Compound	Symmetry	System	Method	Frequency of the lowest Γ-point optical mode (negative values denote imaginary frequencies) [cm-1]
cubic CaNaRb2F6	Fm-3m, No. 225	under an applied pressure of 6 GPa	PET-OMAD-S (machine-learned potential)	-82.57